DFT results

Y2Ni3TiGe4 in P-4m2, substitutional Mn on the Ni site (8-fold site), on 1 of 12 sublattice sites
functional: r²SCAN
near-Fermi-level density of states (DOS, window half-width ≈ 0.4 eV): 0.492 states/eV per atom

SrPtPd2As in C2/m, substitutional Ca on the Sr site, on 1 of 6 sublattice sites
functional: HSEsol
near-Fermi-level density of states (DOS, window half-width ≈ 0.4 eV): 0.346 states/eV per atom

MgIr2O6 in P42/mnm
functional: MS0
near-Fermi-level density of states (DOS, window half-width ≈ 0.4 eV): 0.461 states/eV per atom

La2IrPt3Ga4 in C222, substitutional Zn on the Ga site (site 2 of 3), on 1 of 12 sublattice sites
functional: r²SCAN
near-Fermi-level density of states (DOS, window half-width ≈ 0.4 eV): 0.536 states/eV per atom

MgPd3Au3 in P63/m
functional: WC
near-Fermi-level density of states (DOS, window half-width ≈ 0.4 eV): 0.332 states/eV per atom

Li3Ag8 in C2/m
functional: vdW-DF-cx
near-Fermi-level density of states (DOS, window half-width ≈ 0.4 eV): 0.273 states/eV per atom

Mo3SnS6Se2 in P3m1, substitutional As on the S site (site 2 of 6), on 1 of 18 sublattice sites
functional: r²SCAN+rVV10
near-Fermi-level density of states (DOS, window half-width ≈ 0.4 eV): 0.131 states/eV per atom

Si3C in P-3m1, substitutional As on the Si site (next to 1 C), As doping level: 4.17%
functional: OFR2
near-Fermi-level density of states (DOS, window half-width ≈ 0.4 eV): 0.193 states/eV per atom

Hf2ZrSe2Te4 in P3m1
functional: rev-vdW-DF2
near-Fermi-level density of states (DOS, window half-width ≈ 0.4 eV): 0.225 states/eV per atom

MnAu14Ge in Amm2, neutral Au interstitial, 32-atom cell
functional: HSE
near-Fermi-level density of states (DOS, window half-width ≈ 0.4 eV): 0.253 states/eV per atom
spin polarization ratio near the Fermi energy: 0.47 %
total spin magnetic moment of the cell: 9.078 μB
highest spin magnetic moment among all atomic sites: 4.493 μB

Fe14AlSi in P4/mmm, neutral Fe vacancy defect (site 5 of 5), simulation box of 32 atoms
functional: BEEF-vdW
near-Fermi-level density of states (DOS, window half-width ≈ 0.4 eV): 0.856 states/eV per atom
spin polarization ratio near the Fermi energy: -26.73 %
total spin magnetic moment of the cell: 62.17 μB
highest spin magnetic moment among all atomic sites: 2.628 μB

HfZr2NbZn8 in Cm, neutral Zr vacancy defect (next to 1 Nb, 12 Zn and 3 Zr), simulation box of 36 atoms
functional: vdW-DF3-opt1
near-Fermi-level density of states (DOS, window half-width ≈ 0.4 eV): 0.810 states/eV per atom